We ran rev-vdW-DF2 on the reaction Ni(CH3C(O)CC(CH3)O)(acac)* → Ni(acac)* + CH3C(O)CC(CH3)O* on Al/Ni-terminated NiAl(110) (acac: acetylacetonate) (remark: this method puts whole depositions too far uphill) and found that its reaction energy (each species adsorbed separately) is 0.19 eV. When the elementary step CH3N(CH3)CH2C(CH3)(O)O* + O* → CH3N(CH3)CHC(CH3)(O)O* + OH* on Cu(111) is calculated with r²SCAN+rVV10//rev-vdW-DF2 (remark: not checked against measurements), the reaction energy (each species adsorbed separately) is 0.26 eV. We ran RPBE//rev-vdW-DF2 on the reaction SiHOH* → OH* + SiH* on Mo/Si-terminated tetragonal MoSi2(110) (remark: not checked against measurements) and found that its reaction energy (each species adsorbed separately) is 0.31 eV. When the reaction SiH4 → SiH3* + H* (dissociative adsorption) on pristine Ru(0001) surface (1.01 nm² supercell) is calculated with r²SCAN+rVV10 (remark: not checked against measurements; other bonds change too), the reaction energy (from the separated reactants to the product) is -3.46 eV.